r2SCAN run on ClS2ScTl2 (#11) finished: net magnetic moment μ = 0.0 Bohr magnetons per atom
r2SCAN run on BMoRe (#46) finished: net magnetic moment μ = 0.0 Bohr magnetons per atom
r2SCAN+rVV10 run on As4K2SiZn3 (#21) finished: net magnetic moment μ = 0.0 Bohr magnetons per atom
r2SCAN run on AuNa2P (#63) finished: net magnetic moment μ = 0.0 Bohr magnetons per atom
r2SCAN run on CuLi4O4Zn (#25) finished: net magnetic moment μ = 0.0 Bohr magnetons per atom
r2SCAN run on LuNi3Sn2 (#189) finished: net magnetic moment μ = 0.0 Bohr magnetons per atom
PBE run on Sb5VZr3 (#193) finished: net magnetic moment μ = 0.0 Bohr magnetons per atom
r2SCAN run on Sc2Fe3Rh (R-3m) finished: net magnetic moment μ = 1.1 Bohr magnetons per atom
r2SCAN+rVV10 run on Cr2I12V3 (#12) finished: net magnetic moment μ = 0.9 Bohr magnetons per atom
r2SCAN run on LuRh4Zn3 (#65) finished: net magnetic moment μ = 0.0 Bohr magnetons per atom
r2SCAN run on P3Ta3Ti2 (#193) finished: net magnetic moment μ = 0.0 Bohr magnetons per atom
r2SCAN run on BiHf2O6Rb (#26) finished: net magnetic moment μ = 0.0 Bohr magnetons per atom
r2SCAN+rVV10 run on Be2C2Mn (#164) finished: net magnetic moment μ = 0.0 Bohr magnetons per atom
PBE run on CsInRaTe3 (#63) finished: net magnetic moment μ = 0.0 Bohr magnetons per atom
r2SCAN+U run on Mg5Co2O7 (C2/m) finished: net magnetic moment μ = 0.0 Bohr magnetons per atom
r2SCAN run on As3Ni2Y (#139) finished: net magnetic moment μ = 0.0 Bohr magnetons per atom
r2SCAN run on GeMn2Se4 (#121) finished: net magnetic moment μ = 0.0 Bohr magnetons per atom
r2SCAN run on BaN2Np (#194) (remark: the magnetic order is undecided) finished: net magnetic moment μ = 0.7 Bohr magnetons per atom
r2SCAN+rVV10 run on ErS2Tl (#166) (remark: 4f moments left out) finished: net magnetic moment μ = 0.0 Bohr magnetons per atom
PBE run on B6MgV2 (#166) finished: net magnetic moment μ = 0.0 Bohr magnetons per atom
PBE run on Br3Cl3LuSc (#146) finished: net magnetic moment μ = 0.0 Bohr magnetons per atom
PBE run on Ge4Pb6S5Te5 (#8) finished: net magnetic moment μ = 0.0 Bohr magnetons per atom
PBE run on Ge3O8Pb2 (#12) finished: net magnetic moment μ = 0.0 Bohr magnetons per atom
r2SCAN run on Mn3Ni8Sb5 (#221) finished: net magnetic moment μ = 0.8 Bohr magnetons per atom